Within DFT (r2SCAN), CrTi3(PO4)6 [R3] is found to have a single-crystal elastic constant C15 of -0.3 GPa.
C15H12ClN3O4 [Cc, no. 9] was studied in r2SCAN+rVV10, where its number of electrons in occupied 2p states per C atom equals 2.7, its centre of gravity of the occupied C 2p states with respect to the top of the valence band equals -5.08 eV, its number of electrons in occupied 1s states per H atom equals 0.7, its centre of gravity of the occupied H 1s states with respect to the top of the valence band equals -6.00 eV, its number of electrons in occupied 2p states per O atom equals 4.4 and its centre of gravity of the occupied O 2p states with respect to the top of the valence band equals -3.78 eV.